iridium vanadium oxide (IrV₃O₉) (space group C2/c)
functional: r2SCAN
calculated least direct gap: 0.83 eV
calculated band gap with spin-orbit coupling: 0.68 eV

beta-As2Te3 (space group R-3m)
functional: r2SCAN+rVV10
calculated least direct gap: 0.34 eV
calculated band gap with spin-orbit coupling: 0.21 eV
measured: As2Te3 (monoclinic, C2/m): band gap 1.0 eV (0 K)